Simulation summary

## vacancy-ordered double perovskite Cs₂SnCl₆ in Fm3̄m, cubic, (001)-plane biaxial strain: +0.5%
r²SCAN results
electron band mass: 0.61 m0

## HfPdSi in F4̄3m, cubic
PBEsol results
electron band mass: 0.65 m0

## In₃GaN₄ in R3̄m, rhombohedral
WC results
remark: doubtful: the gap is so narrow that the bands may be inverted
electron band mass: 0.08 m0

## NaTaN₂ in R3̄m, rhombohedral
GLLB-SC results
electron band mass: 0.71 m0

## MgZnO₂ in P4/mmm, tetragonal, (001)-plane biaxial strain: +1.2%
PBE results
electron band mass: 0.24 m0

## BaBe₂N₂ in I4/mcm, tetragonal, using the SrBe₂N₂ cell parameters
PBEsol results
electron band mass: 0.40 m0

## Ca3NSb in Pm-3m, +0.8% uniaxial strain along [001]
TASK results
electron band mass: 0.26 m0

## Rb₂HgO₂ in I4/mmm, tetragonal
PBE results
electron band mass: 0.77 m0